Within DFT-r2SCAN, N incorporated on the O sublattice (N_{O}) in β-Ga2O3 [C2/m] (three-coordinate oxygen site adjoining two Ga-centered tetrahedra, defect charge +1, nitrogen displaced from the site on relaxation) is found to have an off-center displacement of N of 0.58 Å.